| Formula | Symmetry | Case | Theory | Remark | Migration barrier [eV] |
|---|---|---|---|---|---|
| Ru | P63/mmc | jump of one solute Ta atom into a neighboring Ru vacancy, 2.7 Å jump with fractional vector 1, 1, 0 | DFT (PBEsol) | not checked against measurements | 1.64 |
| Au | Fm-3m | jump of one solute Ni atom into a neighboring Au vacancy, 2.92 Å jump with fractional vector 0, 0.5, 0.5 | DFT (PBEsol) | not checked against measurements; sensitive to the k-points; not relaxed in its magnetic state | 0.86 |
| Ta | Im-3m | jump of one solute Si atom into a neighboring Ta vacancy, 2.86 Å jump with fractional vector 0.5, 0.5, 0.5 | RPBE | not checked against measurements | 0.40 |
| niobium metal | No. 229 | exchange of a solute Ag atom with a neighboring Nb vacancy, jump distance 2.86 Å, fractional displacement (0.5, 0.5, 0.5) | RPBE | not checked against measurements | 0.81 |
| copper | No. 225 | exchange of a solute Nb atom with a neighboring Cu vacancy, jump distance 2.53 Å, fractional displacement (0, 0.5, 0.5) | RPBE | not checked against measurements; may depend on the cell's size | 0.41 |
| aluminum | No. 225 | exchange of a solute Pd atom with a neighboring Al vacancy, jump distance 2.83 Å, fractional displacement (0, 0.5, 0.5) | DFT (r2SCAN) | not checked against measurements | 0.94 |
| vanadium disilicide | No. 180 | vacancy-mediated Si self-diffusion jump, jump distance 2.56 Å, fractional displacement (0.33, 0.65, 0) | DFT (r2SCAN) | not checked against measurements | 0.51 |
| metallic rhodium | No. 225 | exchange of a solute Cr atom with a neighboring Rh vacancy, jump distance 2.69 Å, fractional displacement (0, 0.5, 0.5) | RPBE | not checked against measurements | 1.25 |
| iridium | No. 225 | exchange of a solute Ru atom with a neighboring Ir vacancy, jump distance 2.72 Å, fractional displacement (0, 0.5, 0.5) | RPBE | not checked against measurements; not relaxed in its magnetic state | 2.58 |
| W | Im-3m | jump of one solute Sn atom into a neighboring W vacancy, 2.74 Å jump with fractional vector 0.5, 0.5, 0.5 | DFT (PBEsol) | not checked against measurements | 0.44 |